formula, functional, remark, E_seg relative to the most stable bulk Al site (negative = bound) [eV]
Ga transport along the Σ9 (221) symmetric [1-10]-tilt grain boundary in face-centered cubic Al, DFT-PBEsol, the same calculation in r2SCAN missed its lab check, -0.16